| crystal | space group | case | method | remark | result | experiment |
|---|---|---|---|---|---|---|
| VSiC2 | P3m1 | - | DFT-r2SCAN | without LO-TO splitting | top optical phonon 819 cm-1 | - |
| Pb3F5Br | Cmc2_1 | under an applied pressure of 4.5 GPa | DFT-r2SCAN | - | hole mass (harmonic mean over directions) 3.464 m_e | - |
| α-LiAlO2 | R-3m | - | r²SCAN+D3(BJ) | doubtful | lowest optical phonon at the zone centre (negative if imaginary) 379.0 cm⁻¹ | - |
| Hf3Zr2CN4 | R3m | -1% biaxial strain in the (10-10) plane | DFT-PBE | - | density of states within about 0.2 eV of the Fermi level 0.292 states/eV per atom | - |
| TiZrBa2O6 | P4/mmm | - | DFT-r2SCAN | - | volume 13.8 Å³/atom | - |
| WMoS4 | - | sheet | DFT-HSE06 | - | electron affinity 4.01 eV | - |
| theta-Al2O3 | - | - | DFT-PBEsol | - | static permittivity 8.8 | Al2O3 (phase not stated): static permittivity = 9.6 (ceramic, 298 K) |
| CaGe2 | P63mc | - | PBE+D3 | doubtful: it includes the strain energy of another functional's geometry | energy relative to the R-3m structure 1.03 meV/atom | - |
| GaScYN3 | Imm2 | - | DFT-PBE | - | volume 12.2 Å³/atom | - |
| CrZrN2 | P4/mmm | - | DFT-PBEsol | - | bulk modulus 246 GPa | - |
| Ti2SrBaO6 | R3m | - | DFT-PBE | - | energy of formation -3.14 eV/atom | - |
| V2PdAgF11 | P-1 | - | DFT-r2SCAN | - | net moment 0.27 μB/atom | - |